{"formula": "C23H13Cl2NO", "sg": "P-1", "xc": "r2SCAN+rVV10", "energy above the convex hull [meV per atom]": 227, "atomisation energy per atom [eV atom⁻¹]": 5.50, "density ρ [g/cm³]": 1.59}
{"formula": "Fe3Ni", "sg": "P4/mmm", "xc": "r²SCAN", "remark": "elastically unstable", "elastic modulus c11 [GPa]": 280, "elastic modulus c12 [GPa]": 80.6, "elastic modulus c13 [GPa]": 156, "elastic modulus c33 [GPa]": 273, "elastic modulus c44 [GPa]": 57.5, "elastic modulus c66 [GPa]": -1.9}
{"formula": "tetragonal SrCuO2", "xc": "r²SCAN", "Bader partial charge averaged over Sr sites [e]": 1.58, "Bader partial charge averaged over Cu sites [e]": 0.99, "Bader partial charge averaged over O sites [e]": -1.28}
{"formula": "trigonal BaZrTeO6", "sg": "P-31c, no. 163", "xc": "r2SCAN shifted to the HSE06 gap", "RI at 589 nm (polarization ⊥ c)": 1.88, "refractive index at 589 nm for light polarized along c": 1.80}
{"formula": "tetragonal SrAu2Br8", "sg": "I422, no. 97", "xc": "r2SCAN+rVV10", "theoretical band gap Eg [eV]": 0.87}
{"formula": "monoclinic Cd2AsCl2", "sg": "P2_1/c, no. 14", "xc": "r2SCAN+rVV10 shifted to the HSE06 gap", "long-wavelength refractive index": 2.30, "optical dielectric constant": 5.29, "real part of the complex refractive index at 589 nm": 2.49, "Δn (long-wavelength limit)": 0.014, "double refraction for 589 nm light": 0.136, "absorption threshold for vertical transitions at α = 1 μm⁻¹ [eV]": 2.48}
{"formula": "tetragonal AcRu2Si2", "sg": "I4/mmm, no. 139", "xc": "r²SCAN", "V/N [Å³/atom]": 19.0}
{"formula": "rhombohedral Na3Y3PdO8", "sg": "R-3m, no. 166", "xc": "r²SCAN", "me* (DOS) [mₑ]": 2.3, "conduction-band effective DOS at 300 K [cm^-3]": 8.6e+19, "energy offset of the second conduction band from the first [eV]": 0.60, "effective mass of holes [mₑ]": 3.1, "m*_DOS,h [mₑ]": 8.2, "effective density of states for holes at T = 300 K [cm^-3]": 5.9e+20}